Formula, System, Theory, Result
gas-phase abstraction W((CH3)3CN)2(N(CH3)2)2 + CH3 → W(CH3C(CH2)(CH3)N)((CH3)3CN)(N(CH3)2)2 + CH4, -, ωB97X-D3(BJ), C-H distance (reacting bond in the first reactant) 1.10 Å; C-H Mayer bond order (reacting bond in the first reactant) 0.96; Hirshfeld charge on the W in the first reactant 0.65 e; Hirshfeld charge on the C at the reaction site in the first reactant -0.12 e
the product complex of the gas-phase abstraction Hf(CH3O)4 + NH2 → Hf(CH3O)3(HCHO) + NH3, doublet, ωB97X-D3(BJ), C-H distance (bond that the reaction breaks) 2.51 Å; C-H Mayer bond order (bond that the reaction breaks) 0.08; N-H distance (bond that the reaction forms) 1.02 Å; N-H Mayer bond order (bond that the reaction forms) 0.95
transition state of the gas-phase abstraction Rh(acac)(cod) + CH3 → Rh(cyclo[CH2CH2CHCHCH2CHCHCH])(acac) + CH4, "doublet path; acac: acetylacetonate, cod: 1,5-cyclooctadiene", ωB97X-D3(BJ), C-H distance (breaking bond) 1.27 Å; C-H Mayer bond order (breaking bond) 0.57; C-H distance (forming bond) 1.44 Å; C-H Mayer bond order (forming bond) 0.48
reactant complex of the gas-phase abstraction Rh(acac)3 + CH3 → Rh(CH3C(O)CHC(CH2)O)(acac)2 + CH4, doublet; acac: acetylacetonate, ωB97X-D3(BJ), C-H distance (bond that the reaction breaks) 1.10 Å; C-H Mayer bond order (bond that the reaction breaks) 0.94; C-H distance (bond that the reaction forms) 2.97 Å; C-H Mayer bond order (bond that the reaction forms) 0.00
gas-phase abstraction Rh(MeCp)(chd) + O → Rh(cyclo[C(CH2)CHCHCHCH])(chd) + OH, "chd: 1,3-cyclohexadiene", ωB97X-D3(BJ), C-H distance (reacting bond in the first reactant) 1.10 Å; C-H Mayer bond order (reacting bond in the first reactant) 0.96; Hirshfeld charge on the Rh in the first reactant 0.33 e; Hirshfeld charge on the C at the reaction site in the first reactant -0.11 e
the product complex of the gas-phase abstraction In(CH3)3 + NH2 → In(CH2)(CH3)2 + NH3, doublet, ωB97X-D3(BJ), C-H distance (bond that the reaction breaks) 3.19 Å; C-H Mayer bond order (bond that the reaction breaks) 0.00; N-H distance (bond that the reaction forms) 1.01 Å; N-H Mayer bond order (bond that the reaction forms) 0.97
the reactant complex of the gas-phase abstraction Mo((CH3)3CN)2Cl2 + CH3 → Mo(CH3C(CH2)(CH3)N)((CH3)3CN)Cl2 + CH4, doublet, ωB97X-D3(BJ), C-H distance (bond that the reaction breaks) 1.10 Å; C-H Mayer bond order (bond that the reaction breaks) 0.97; C-H distance (bond that the reaction forms) 4.00 Å; C-H Mayer bond order (bond that the reaction forms) 0.00
abstraction reaction NH₂ + Cu(acac)2 → NH₃ + Cu(CH₃C(O)CHC(CH₂)O)(acac) (gas phase), acac: acetylacetonate, ωB97X-D3(BJ), C-H distance (reacting bond in the first reactant) 1.10 Å; C-H Mayer bond order (reacting bond in the first reactant) 0.95; Hirshfeld charge on the Cu in the first reactant 0.65 e; Hirshfeld charge on the C at the reaction site in the first reactant -0.11 e